Calculated properties

When the (11-20) surface of Zn4S3Se (space group P3m1) (3.8 Å film) is calculated with PBEsol, the ionization energy is 6.21 eV.
When a sheet of BiSbS2I2 (space group Pmn21) (2 layers) is calculated with PBE+D3(BJ), the ionization energy is 5.54 eV.
We ran PBE+D3 on the (100) surface of Cd2HgF6 (space group Immm) (5.8 Å film) and found that its ionization energy is 6.66 eV.
We ran HSE06@PBE on the (10-10) face of trigonal Al2InGaO6 (space group P-3m1) (slab thickness = 5.4 Å) and found that its ionization energy is 7.49 eV.
In experiments on TiO2 (phase not stated), the ionisation energy is 7.3 eV. When the (11-20) face of hexagonal TiO2 (space group P6222) (slab thickness = 12.4 Å) is calculated with r²SCAN, the ionization energy is 7.63 eV.
Experiment gives SrF2 (Fm-3m) an ionisation energy of 10.96 eV (printed as work function, Fermi energy plus half the gap). When the (111) face of cubic SrF2 (space group Fm-3m) (slab thickness = 13.3 Å) is calculated with PBEsol, the ionization energy is 7.74 eV.
We ran PBEsol on the (100) surface of Al3PAs2 (space group I-4m2) (4.0 Å film) and found that its ionization energy is 5.71 eV.
When the (001) face of rock salt TlBr (slab thickness = 10.2 Å) is calculated with r2SCAN+SOC, the ionization energy is 5.73 eV.